Calculated properties

r2SCAN+rVV10 gives atomic S adsorbed on Si(111), with one H on each top Si atom (coverage 0.87 per nm², reacted: SH (with H from the surface, on Si)) (remark: not checked against measurements; other products may be lower) a reactive adsorption energy E_ads vs. gas-phase adsorbate (more negative = stronger binding) of -3.82 eV.